Calculated properties

bare rutile GeO2(110), ordered monolayer of the carboxylic acid C13H26O2 (R-COOH → RCOO* + H*, R = dodecyl, H* on a surface anion), 2.8 molecules per nm², 1 per cell by BEEF-vdW on rev-vdW-DF2 geometries (remark: not checked against measurements; sensitive to the slab's thickness) -> per-molecule reaction energy ΔEr (from the uncoated surface and gaseous reactant, ΔEr < 0 favorable) -2.31 eV
bare Ta(110), ordered monolayer of the amine C12H27N (R-NH2 → RNH2*, R = dodecyl), 3.72 molecules per nm², 2 per cell by rev-vdW-DF2 (remark: not checked against measurements) -> per-molecule reaction energy ΔEr (from the uncoated surface and gaseous reactant, ΔEr < 0 favorable) -1.98 eV, grafting energy per unit area from the vapour onto the ungrafted surface (negative = favourable) -7.4 eV/nm², work function of the bare surface 5.06 eV